Cu2ZnSiS4 (Pmn21)
functional: r2SCAN+rVV10
ground-state exciton binding energy including lattice screening: 0.0421 eV
radius aX of the lowest-lying exciton (lattice polarisation included): 19.4 Å
relative decrease in exciton binding energy from phonon screening (lowest exciton, direct or indirect): 31 %
phonon energy at which the cumulative ionic screening reaches 90% of its total: 67 meV